Calculated properties

Q: What does harmonic transition-state theory on r2SCAN+rVV10//rev-vdW-DF2 give for the reaction Mo(cyclo[C(CHCH3)CHCHCHCHCH])(PhEt)* → Mo(PhEt)* + cyclo[C(CHCH3)CHCHCHCHCH]* on Mo(111) (PhEt: ethylbenzene) (remark: the same calculation in rev-vdW-DF2 missed its lab check on barriers; an adsorbate's ring lies on the surface, and has nearly left its metal; the barrier may be too low, as DFT didn't follow the whole path)?
A: The log10 k_f(200 °C) in s⁻¹ is 7.4, the log10 k_f(300 °C) in s⁻¹ is 8.3 and the log10 k_f(400 °C) in s⁻¹ is 9.0.

Task: estimate the HSE06 result for interstitial O near SiO₂-covered polar faces of Al₀.₂₅Ga₀.₇₅N (2.4 Å into the Al0.25Ga0.75N from interface 2, the N face, (000-1), of Al0.25Ga0.75N against SiO2, bonded to 2 Al + 2 Ga at charge +2, bonded to 2 Al + 1 Ga at charge -2) (remark: one site in one model; shallow levels aren't counted; includes a wider rearrangement of the stack; the defect moves or rebonds away from this site).
Answer: preferred charge state in the p-type limit (Fermi level at the Al₀.₂₅Ga₀.₇₅N VBM) 2 e and stable charge q at the Al₀.₂₅Ga₀.₇₅N conduction-band edge Fermi level position -2 e

Task: estimate the optB88-vdW//rev-vdW-DF2 result for SiH₃Cl on Co/Si-terminated CoSi(100) in the presence of preadsorbed silicon (13.7 × 10¹⁴ atoms/cm²) (slab area 1.17 × 10⁻¹⁴ cm² per cell) (remark: the same calculation in rev-vdW-DF2 missed its lab check on clean surfaces; it may split as it lands; it binds differently on the clean surface).
Answer: weakening of adsorption relative to the clean surface (positive if weaker) 1.06 eV

Q: What does r2SCAN+rVV10 + harmonic transition-state theory give for an O dangling bond (backed by two Hf) near the interface of amorphous HfO2 on monolayer MoS2 (1.4 Å into the amorphous HfO2 from interface 2, total charge 0, reaction: O-H + H′2 → O-H′ + HH′) (remark: one path at one site in one model; only H's modes are counted; no tunnelling; not checked against measurements)?
A: The forward H/D kinetic isotope effect at 125 °C is 2.8, the forward H/D kinetic isotope effect at 400 °C is 2.3, the H/D KIE for the reverse step at 125 °C is 2.6 and the H/D KIE for the reverse step at 400 °C is 2.2.

Task: estimate the PBEsol on rescaled r2SCAN geometries result for cleavage along a (0001) plane doped with In at Ru sites in Ru (space group P6₃/mmc) (In coverage 3.95 atoms nm⁻² or 1 per 4 primitive 1×1 cells, no net cell charge, cleavage through a 2.13 Å interlayer gap) (remark: not checked against measurements; may be of another magnetic state).
Answer: relaxed work of separation W_sep (both surfaces combined) 4.58 J/m²

Task: estimate the HSE06 result for W at the Ge position (W(Ge)) in Ge₄Se₃S (space group P1̄) (chemically ordered alloy, 2i position bonded to 1 sulfur and 2 selenium atoms at 2.53 Å on average, referenced to the pure elemental phases) (remark: a hybrid suits this metal reservoir poorly; not checked against measurements).
Answer: midgap formation energy 1.89 eV, preferred defect charge q with the electron chemical potential at mid-gap 1 e, E_form at the VBM (q = +1) 1.16 eV, E_form at the VBM (q = 0) 1.89 eV, E_form at the VBM (q = -1) 2.88 eV and E_form at the VBM (q = -2) 4.16 eV

Task: estimate the r2SCAN+rVV10 result for a gain peak (mostly the symmetric B-H stretch of BH2 bonded to two Ge) in the infrared difference spectrum (after less before, reacting groups only, field normal to the surface, 20 cm-1 line width) of the step B2H6(g) → BH3* + BH3(g) (at two bonded surface atoms (bare Ge and bare Ge)) on otherwise hydrogen-terminated Ge(110) surface (computational cell 1.4 nm² in area) (remark: the product may have lower forms).
Answer: ν̃_harm 2538 1/cm

Task: estimate the LAK on r2SCAN geometries result for a Zn atom (bonded to 4 O at 1.94 to 2.00 Å) (the higher in coupling of 2 such) in a-InZnO (In:Zn = 1:5) (defect-free, melt-quenched sample 3) (remark: such values missed their lab check; a learned potential made the glass).
Answer: nuclear quadrupole coupling constant C_Q of ⁶⁷Zn 17.7 MHz